DFT results

* Si vacancy with added 3 H near the interface of HfO2/SiO2 on Si0.75Ge0.25(001) strained to Si, 3.1 Å into Si₀.₇₅Ge₀.₂₅ from interface 1 (top (001) face of Si₀.₇₅Ge₀.₂₅, in contact with SiO₂): HSE06 (remark: one site in one model; the defect moves or rebonds away from this site; an unsure charge correction; not checked against measurements) binding energy (positive if bound) relative to 3 separate atoms of interstitial H 6.6 Å into the Si0.75Ge0.25 (Fermi level at the VBM of Si0.75Ge0.25) 3.56 eV, binding energy (positive if bound) relative to 3 separate atoms of interstitial H 6.6 Å into the Si0.75Ge0.25 (Fermi level at mid-gap of Si0.75Ge0.25) 3.06 eV, binding energy (positive if bound) relative to 3 separate atoms of interstitial H 6.6 Å into the Si0.75Ge0.25 (Fermi level at the CBM of Si0.75Ge0.25) 0.38 eV